Computed values

bare cubic TaN(100), distorted, Co atom (bonded to 4 C, and to N and 2 Ta of the surface) of intact adsorbed CoCp2, coverage 0.65 per nm²
functional: r2SCAN+rVV10
remark: the thin slab distorts; the surface is metastable, as it has a lower form; partly dissociated, with a bond stretched by over 18%
Co-C bond length (min): 2.08 angstrom
longest Co-C bond distance: 2.33 angstrom
adsorbate–surface Co–N bond length: 1.98 angstrom
shortest Co–Ta bond length to the surface: 2.46 angstrom
longest adsorbate–surface Co–Ta bond: 2.51 angstrom
height h above the top non-H atom of the adsorbate-free slab: 1.2 angstrom